| Formula | Method | Result |
|---|---|---|
| AlCl adsorbed on Rh(100) | rev-vdW-DF2 | adsorption zero-point energy difference, adsorbed minus free state 0.05 eV; q_ads (Bader) 1.12 e; work-function difference between the surface with and without the adsorbate, one adsorbate per 1.16 nm² 0.42 eV; top harmonic vibrational frequency of the adsorbed species 543 cm-1 |
| CH₃CHNCH₃ adspecies on the Al termination of NiAl(100) | rev-vdW-DF2 | adsorption zero-point energy difference, adsorbed minus free state 0.03 eV; q_ads (Bader) -1.60 e; work-function difference between the surface with and without the adsorbate, one adsorbate per 1.0 nm² -0.51 eV; top harmonic vibrational frequency of the adsorbed species 2992 cm-1 |
| cyclo[CH(CH2CH3)CH2CH2CH2CH2] adsorbed on Al-terminated Ni2Al3(10-11) | rev-vdW-DF2 | adsorption zero-point energy difference, adsorbed minus free state -0.03 eV; q_ads (Bader) -0.14 e; work-function difference between the surface with and without the adsorbate, one adsorbate per 1.21 nm² -0.34 eV; top harmonic vibrational frequency of the adsorbed species 3009 cm-1 |